Calculated properties

Task: estimate the rev-vdW-DF2 result for TiRhAg2 (I4/mmm) (at 4.5 GPa).
Answer: volume 15.5 A^3/atom

Task: estimate the r2SCAN+D3(BJ) result for BaSrZnB2O6 (Cm).
Answer: volume 12.0 A^3/atom

Q: What does Stillinger-Weber (force field) give for ZnCd2Se3 (I2_12_12_1)?
A: The volume is 25.0 A^3/atom.

Task: estimate the rev-vdW-DF2 result for AlSiS (R-3m) (+1.5% (0001) biaxial strain).
Answer: volume 22.0 A^3/atom

Q: What does r²SCAN give for ordered Cd0.25Hg0.75Te (P-4m2)?
A: The volume is 35.5 A^3/atom.

Task: estimate the HSE result for Mg3ZnHg2O6 (Pm).
Answer: volume 11.9 A^3/atom

Task: estimate the rVV10 result for YHBrI (P6_3mc) (external pressure of 3 GPa).
Answer: volume 22.7 A^3/atom

Q: What does PET-OMAD-S (machine-learned potential) give for ordered In0.5Al0.5Sb (R3m) (uniaxial [11-20] strain of -0.8%)?
A: The volume is 31.6 A^3/atom.